Computed values

At the Boltzmann equation in r2SCAN+U level, Ba2AlV2F11 (space group P32, #145) (temperature: 100) shows a mean phonon Γ/ω at 100 K (r2SCAN+U BTE) of 1.55 % and a κC/(κP + κC) at T = 100 K (r2SCAN+U phonon BTE) of 17.57 %. According to Boltzmann equation in r2SCAN+U, YMn2O5 (space group Pbam, #55) (temperature: 100) has a mean phonon Γ/ω at 100 K (r2SCAN+U BTE) of 0.20 % and a κC/(κP + κC) at T = 100 K (r2SCAN+U phonon BTE) of 0.20 %.